Computed values

amorphous In-Zn oxide (In:Zn = 1:5), O atom (bonded to 4 Zn; 2.47 Å from the defect) at interstitial H (charge -1; as H on metal; nearest metals Zn at 1.7 Å, Zn at 1.7 Å, Zn at 1.7 Å, Zn at 3.3 Å and Zn at 3.4 Å) | HSE06 on r²SCAN geometries (remark: such values missed their lab check; a learned potential made the glass; usually not the lowest form at this charge) | quadrupole coupling C_Q of ¹⁷O: 1.88 MHz
a-In-Zn-O (cation ratio In:Zn = 2:1), O atom (bonded to 2 In and 2 Zn; 3.73 Å from the defect) at interstitial H (charge +1; as a hydroxyl; nearest metals Zn at 2.4 Å, In at 2.6 Å, In at 2.8 Å, In at 2.8 Å and In at 3.4 Å) | HSE06 on r²SCAN geometries (remark: such values missed their lab check; a learned potential made the glass; includes a lasting rearrangement of the glass) | quadrupole coupling C_Q of ¹⁷O: 2.64 MHz
amorphous In-Ga oxide (In:Ga = 1:1), O atom (bonded to 2 In and 1 Ga at 1.86 to 2.06 Å), defect-free, quenched sample 7 | r²SCAN (remark: such values missed their lab check; a learned potential made the glass) | quadrupole coupling C_Q of ¹⁷O: 5.41 MHz | field-gradient asymmetry η: 0.10
amorphous In-Ga-Zn oxide (In:Ga:Zn = 10:1:1), O atom (bonded to 3 In and 1 Ga; 3.33 Å from the defect) at an O vacancy with one H 3.3 Å away (charge -1; as H on metal; the missing O was bonded to 2 Ga and 1 Zn; the metals nearest to the vacant site are Ga at 1.6 Å, In at 2.0 Å, Ga at 2.2 Å, Zn at 3.3 Å and In at 3.7 Å) | HSE06 on r²SCAN geometries (remark: such values missed their lab check; a learned potential made the glass; it may ionize in a larger cell; metals trap two of the electrons, and in HSE06 such forms are almost never as stable as charge +1; includes a lasting rearrangement of the glass) | quadrupole coupling C_Q of ¹⁷O: -2.21 MHz
amorphous Ga-Zn oxide (Ga:Zn = 2:1), O atom (bonded to 2 Ga and 1 Zn; 3.79 Å from the defect) at an O vacancy (charge 0; the missing O was bonded to 2 Ga and 1 Zn; nearest metals Ga at 1.4 Å, Zn at 1.7 Å, Ga at 1.8 Å, Zn at 3.3 Å and Ga at 3.5 Å) | r²SCAN (remark: such values missed their lab check; a learned potential made the glass) | quadrupole coupling C_Q of ¹⁷O: 5.33 MHz | field-gradient asymmetry η: 0.74
amorphous In-Ga oxide (In:Ga = 3:1), O atom (bonded to 4 In; 3.89 Å from the defect) at an O vacancy with one H 3.2 Å away (charge -1; as H on metal; the missing O was bonded to 4 In; the metals nearest to the vacant site are In at 1.8 Å, In at 1.8 Å, In at 2.4 Å, In at 3.8 Å and In at 3.8 Å) | HSE06 on r²SCAN geometries (remark: such values missed their lab check; a learned potential made the glass; metals trap two of the electrons, and in HSE06 such forms are almost never as stable as charge +1; the sign means little, as η is near 1) | quadrupole coupling C_Q of ¹⁷O: 2.25 MHz
a-In-Ga-O (cation ratio In:Ga = 1:2), O atom (bonded to 2 In and 2 Ga at 1.88 to 2.61 Å), defect-free, melt-quenched sample 7 | HSE06 on r²SCAN geometries (remark: such values missed their lab check; a learned potential made the glass) | quadrupole coupling C_Q of ¹⁷O: 4.01 MHz
amorphous In-Ga-Zn oxide (In:Ga:Zn = 1:1:4), O atom (bonded to 1 In and 2 Zn; 3.42 Å from the defect) at interstitial H (charge +1; as a hydroxyl; nearest metals Zn at 2.4 Å, Zn at 2.5 Å, Zn at 2.5 Å, Zn at 2.7 Å and In at 3.2 Å) | r²SCAN (remark: such values missed their lab check; a learned potential made the glass) | quadrupole coupling C_Q of ¹⁷O: 5.30 MHz | field-gradient asymmetry η: 0.56
amorphous indium gallium zinc oxide with an atomic ratio of In:Ga:Zn = 2:1:3, O atom (bonded to 1 In, 1 Ga and 2 Zn at 1.94 to 2.14 Å), defect-free, melt-quenched sample 6 | r²SCAN (remark: such values missed their lab check; a learned potential made the glass; the sign means little, as η is near 1) | quadrupole coupling C_Q of ¹⁷O: 3.99 MHz | field-gradient asymmetry η: 0.92
amorphous In-Ga-Zn oxide (In:Ga:Zn = 1:4:1), O atom (bonded to 2 Ga and 1 Zn; 3.29 Å from the defect) at interstitial H (charge -1; as a hydroxyl; nearest metals Ga at 2.4 Å, Ga at 2.5 Å, Ga at 2.6 Å, Ga at 3.0 Å and In at 3.1 Å) | LAK on r²SCAN geometries (remark: such values missed their lab check; a learned potential made the glass; metals trap two of the electrons, and in HSE06 such forms are almost never as stable as charge +1) | quadrupole coupling C_Q of ¹⁷O: -3.40 MHz
a-In-Zn-O (cation ratio In:Zn = 1:3), O atom (of a hydroxyl; neighbours Zn at 1.92 Å (which has 4 O), Zn at 2.13 Å (4 O); H at 0.967 Å; 0.97 Å from the defect) at interstitial H (charge -1; as a hydroxyl; nearest metals Zn at 2.5 Å, Zn at 2.6 Å, Zn at 2.7 Å, Zn at 2.7 Å and In at 2.9 Å) | r²SCAN (remark: such values missed their lab check; a learned potential made the glass; it may ionize in a larger cell; metals trap two of the electrons, and in HSE06 such forms are almost never as stable as charge +1; includes a lasting rearrangement of the glass) | quadrupole coupling C_Q of ¹⁷O: -6.43 MHz | field-gradient asymmetry η: 0.83
amorphous indium gallium zinc oxide with an atomic ratio of In:Ga:Zn = 3:1:1, O atom (bonded to 4 In; 3.32 Å from the defect) at an O vacancy with one H 4.0 Å away (charge -1; as H on metal; the missing O was bonded to 2 In and 2 Zn; the metals nearest to the vacant site are Ga at 1.6 Å, In at 1.6 Å, Zn at 2.1 Å, Ga at 3.2 Å and Zn at 3.4 Å) | r²SCAN (remark: such values missed their lab check; a learned potential made the glass; it may ionize in a larger cell; metals trap two of the electrons, and in HSE06 such forms are almost never as stable as charge +1) | quadrupole coupling C_Q of ¹⁷O: -2.07 MHz | field-gradient asymmetry η: 0.48
amorphous indium gallium zinc oxide with an atomic ratio of In:Ga:Zn = 4:1:1, O atom (bonded to 3 In and 1 Zn at 2.02 to 2.47 Å), defect-free, melt-quenched sample 6 | HSE06 on r²SCAN geometries (remark: such values missed their lab check; a learned potential made the glass) | quadrupole coupling C_Q of ¹⁷O: 2.53 MHz
a-In-Zn-O (cation ratio In:Zn = 1:2), O atom (bonded to 4 Zn; 2.76 Å from the defect) at interstitial H (charge -1; as H on metal; nearest metals In at 1.8 Å, Zn at 1.9 Å, Zn at 2.1 Å, In at 2.9 Å and In at 2.9 Å) | r²SCAN (remark: such values missed their lab check; a learned potential made the glass; usually not the lowest form at this charge) | quadrupole coupling C_Q of ¹⁷O: -2.10 MHz | field-gradient asymmetry η: 0.70
a-In-Ga-O (cation ratio In:Ga = 1:5), O atom (bonded to 3 Ga; 3.35 Å from the defect) at interstitial H (charge -1; as a hydroxyl; nearest metals Ga at 2.6 Å, Ga at 2.7 Å, Ga at 2.8 Å, Ga at 2.9 Å and Ga at 3.0 Å) | r²SCAN (remark: such values missed their lab check; a learned potential made the glass; metals trap two of the electrons, and in HSE06 such forms are almost never as stable as charge +1; includes a lasting rearrangement of the glass) | quadrupole coupling C_Q of ¹⁷O: 3.59 MHz | field-gradient asymmetry η: 0.32
a-Ga-Zn-O (cation ratio Ga:Zn = 1:2), O atom (bonded to 4 Zn; 3.33 Å from the defect) at an O vacancy (charge 0; the missing O was bonded to 1 Ga and 3 Zn; nearest metals Ga at 1.4 Å, Zn at 1.6 Å, Zn at 2.2 Å, Zn at 2.3 Å and Zn at 3.2 Å) | r²SCAN (remark: such values missed their lab check; a learned potential made the glass; the sign means little, as η is near 1) | quadrupole coupling C_Q of ¹⁷O: -1.94 MHz | field-gradient asymmetry η: 0.92